| Formula | Case | Method | Remark | Infrared intensity (per cell, summed over both in-plane directions) [km/mol] |
|---|---|---|---|---|
| amorphous SiO₂ surface with 4.1 OH groups per nm² | band of the bend of OH bonded to Si (the highest in wavenumber of 3 such; one mode per cell) at the reacting site before the step O-H* + SiMe3(NC4H8) → O-SiMe2(NC4H8)* + CH4, A_cell = 1.5 nm² | PBEsol | not checked against measurements; one small patch, and a learned potential made the glass; rough, from few k-points | 210 |